Computed values

Q: What does DFT-r2SCAN give for GaIn2AsP2 (space group Imm2, No. 44)?
A: The wavenumber of the lowest-lying optical phonon at the Brillouin zone centre (negative if imaginary) is 69.85 cm^-1, the average κL at 300 K is 29.11 W m⁻¹ K⁻¹ and the average κL at 300 K (isotopically pure) is 29.35 W m⁻¹ K⁻¹.

Task: estimate the SevenNet-0 (machine-learned potential) result for Zn2CdMgO4 (space group Cmmm, No. 65).
Answer: wavenumber of the lowest-lying optical phonon at the Brillouin zone centre (negative if imaginary) -30.63 cm^-1

Q: What does PET-OMAD-S (machine-learned potential) give for Cu5Ru (space group R32, No. 155)?
A: The wavenumber of the lowest-lying optical phonon at the Brillouin zone centre (negative if imaginary) is 106.8 cm^-1.

Q: What does DFT-r2SCAN give for Au2CaGeS4 (space group I222, No. 23)?
A: The wavenumber of the lowest-lying optical phonon at the Brillouin zone centre (negative if imaginary) is 40.08 cm^-1.

Q: What does DFT-HSE06 give for Ga3IrLa (space group I4mm, No. 107)?
A: The wavenumber of the lowest-lying optical phonon at the Brillouin zone centre (negative if imaginary) is 60.26 cm^-1.

Q: What does DFT-r2SCAN give for WCo2Cu (space group I4/mmm)?
A: The wavenumber of the lowest-lying optical phonon at the Brillouin zone centre (negative if imaginary) is 149.4 cm^-1.

Q: What does DFT-HSE06 give for Al2MoTi3 (space group P-3m1, No. 164)?
A: The wavenumber of the lowest-lying optical phonon at the Brillouin zone centre (negative if imaginary) is 151.1 cm^-1.

Task: estimate the DFT-PBEsol result for Ag5Sc (space group P-62m, No. 189).
Answer: wavenumber of the lowest-lying optical phonon at the Brillouin zone centre (negative if imaginary) 74.21 cm^-1, phonon-induced electrical resistivity parallel to the basal plane at 300 K 18.61 μΩ-cm, phonon-limited resistivity along the c axis at 300 K 10.90 μΩ-cm, λe-ph 0.318 and electron mean free path λ (300 K) 9.730 nm

Q: What does DFT-r2SCAN give for ZrMn2O6 (space group P-31m) (at 10 GPa) (remark: not the ground state)?
A: The wavenumber of the lowest-lying optical phonon at the Brillouin zone centre (negative if imaginary) is 207.8 cm^-1.

Task: estimate the PET-OMAD-S (machine-learned potential) result for IrTa (space group P4/mmm, No. 123).
Answer: wavenumber of the lowest-lying optical phonon at the Brillouin zone centre (negative if imaginary) 132.0 cm^-1

Task: estimate the DFT-PBEsol result for NiAs-type vanadium monosulfide.
Answer: wavenumber of the lowest-lying optical phonon at the Brillouin zone centre (negative if imaginary) 208.0 cm^-1

Task: estimate the DFT-HSE06 result for WC-type tantalum carbide (shear strain of +3.38% between the [11-20] and [1-100] directions).
Answer: wavenumber of the lowest-lying optical phonon at the Brillouin zone centre (negative if imaginary) 504.4 cm^-1

Q: What does DFT-HSE06 give for Ba6S5Te (space group C2/m)?
A: The wavenumber of the lowest-lying optical phonon at the Brillouin zone centre (negative if imaginary) is 60.59 cm^-1.

Task: estimate the PET-OMAD-S (machine-learned potential) result for SnMgPd (space group F-43m, No. 216).
Answer: wavenumber of the lowest-lying optical phonon at the Brillouin zone centre (negative if imaginary) 151.0 cm^-1

Task: estimate the DFT-HSE06 result for NiSc2As (space group Amm2, No. 38) ((001)-plane biaxial strain: -3%, cell clamped out of plane).
Answer: wavenumber of the lowest-lying optical phonon at the Brillouin zone centre (negative if imaginary) 147.0 cm^-1

Task: estimate the DFT (LDA) result for gamma-titanium aluminide.
Answer: wavenumber of the lowest-lying optical phonon at the Brillouin zone centre (negative if imaginary) 308.6 cm^-1

Q: What does N12 give for HgNa2S2 (space group I4/mmm, No. 139)?
A: The wavenumber of the lowest-lying optical phonon at the Brillouin zone centre (negative if imaginary) is 38.21 cm^-1, the average ε∞ is 3.785, the n∞ (orientational average) is 1.945 and the birefringence Δn (ne − no) is 0.477.

Q: What does DFT-HSE06 give for vacancy-ordered double perovskite cesium hafnium bromide?
A: The wavenumber of the lowest-lying optical phonon at the Brillouin zone centre (negative if imaginary) is 22.50 cm^-1.

Q: What does DFT-PBEsol give for InZrSi2 (space group P4/mmm, No. 123)?
A: The wavenumber of the lowest-lying optical phonon at the Brillouin zone centre (negative if imaginary) is 79.43 cm^-1.

Q: What does DFT-r2SCAN give for Sn2AuInNi2 (space group P-4m2, No. 115) (in the unit cell of Cu2InAuSn2)?
A: The wavenumber of the lowest-lying optical phonon at the Brillouin zone centre (negative if imaginary) is 60.79 cm^-1.

Task: estimate the PET-MAD-S 1.6 (machine-learned potential) result for Ga4AlP3Sb2 (space group R3m).
Answer: wavenumber of the lowest-lying optical phonon at the Brillouin zone centre (negative if imaginary) 41.22 cm^-1

Q: What does DFT-r2SCAN give for GeSi5C5Sn (space group P3m1) (+0.8% biaxial strain in the (0001) plane)?
A: The wavenumber of the lowest-lying optical phonon at the Brillouin zone centre (negative if imaginary) is 78.36 cm^-1.

Q: What does DFT-r2SCAN give for PdLa2Mg2 (space group I4/mmm, No. 139)?
A: The wavenumber of the lowest-lying optical phonon at the Brillouin zone centre (negative if imaginary) is 49.38 cm^-1.

Q: What does DFT-PBEsol give for InRu2Hf (space group Fm-3m, No. 225)?
A: The wavenumber of the lowest-lying optical phonon at the Brillouin zone centre (negative if imaginary) is 145.9 cm^-1, the λe-ph is 0.468 and the electron mean free path λ (300 K) is 3.790 nm.